Q: What does r2SCAN+rVV10 give for PbSe(110) [Fm-3m] covered by HfGeO4(112) [I4_1/a]?
A: The work of separation W_sep is 0.88 J/m², the minimum interfacial distance is 2.33 angstrom and the interfacial dipole energy is 1.23 eV.

Task: estimate the r2SCAN+rVV10 with HSE06 band edges result for InN(10-10) [P6_3mc] contacted by CrB(010) [Cmcm] (remark: this method failed a lab check: a barrier's change between two metals on one substrate).
Answer: φ_Bn -0.77 eV and φ_Bp 1.45 eV

Q: What does r2SCAN+rVV10 give for WSi2(001) [I4/mmm] covered by TiSe(10-10) [P6_3/mmc]?
A: The work of separation W_sep is 1.80 J/m², the minimum interfacial distance is 2.28 angstrom and the contact potential difference is -0.65 eV.

Task: estimate the DFT-r2SCAN result for Ir3In on a-ZrO2 (remark: a learned potential made the glass).
Answer: separated-electrode WF 4.426 eV and unrelaxed W_ad 1.134 J/m²

Q: What does HSE06 with spin–orbit coupling give for the interface of AlAsSb (Sb content 87.5%) with InGaSb (In content 12.5%) grown on InAs(001)?
A: The conduction band offset of In0.125Ga0.875Sb with respect to AlAs0.125Sb0.875 is -0.468 eV, the valence band offset of AlAs0.125Sb0.875 with respect to In0.125Ga0.875Sb is -0.561 eV, the computed band gap E_g of AlAs0.125Sb0.875 is 1.497 eV and the computed band gap E_g of In0.125Ga0.875Sb is 0.468 eV.

Task: estimate the r2SCAN+rVV10 result for BaZrO3(100) [Pm-3m] covered by ScPtSb(100) [F-43m].
Answer: work of separation W_sep 1.10 J/m², minimum interfacial distance 2.14 angstrom and interfacial dipole energy 1.87 eV

Task: estimate the HSE06 with spin–orbit coupling result for InP/In0.625Al0.375As0.875P0.125 on InP(001).
Answer: conduction band offset of In0.625Al0.375As0.875P0.125 with respect to InP 0.093 eV, valence band offset of InP with respect to In0.625Al0.375As0.875P0.125 -0.218 eV, computed band gap E_g of InP 1.384 eV and computed band gap E_g of In0.625Al0.375As0.875P0.125 1.259 eV

Q: What does r2SCAN+rVV10 give for TiIr3(110) [Pm-3m] covered by SrSn(111) [Cmcm]?
A: The work of separation W_sep is 3.06 J/m², the minimum interfacial distance is 2.61 angstrom and the contact potential difference is -1.30 eV.

Q: What does r2SCAN+rVV10 with HSE06 band edges give for Ta3I7(001) [Cmce] contacted by PtAl(100) [P2_13] (remark: this method failed a lab check: a barrier's change between two metals on one substrate)?
A: The φ_Bn is 0.40 eV and the φ_Bp is 0.84 eV.

Q: What does r2SCAN+rVV10 give for HoTl(110) [Pm-3m] covered by HoHg(110) [Pm-3m]?
A: The work of separation W_sep is 2.26 J/m², the minimum interfacial distance is 3.17 angstrom and the contact potential difference is 0.02 eV.

Q: What does dielectric-dependent PBE0 give for a-La0.8Al0.2O1.5/GaN (remark: a learned potential made the glass)?
A: The computed insulator bandgap E_g is 5.488 eV.

Task: estimate the r2SCAN+rVV10 result for Li3TaO4(001) [C2/c] covered by Cu2ZnSiTe4(001) [I-42m].
Answer: work of separation W_sep 0.65 J/m², minimum interfacial distance 1.94 angstrom and interfacial dipole energy 0.17 eV